Formula  Space group  Theory  Calculated Eg [eV]
orthorhombic GaSc2N3  Amm2, no. 38  vdW-DF3-opt1  1.04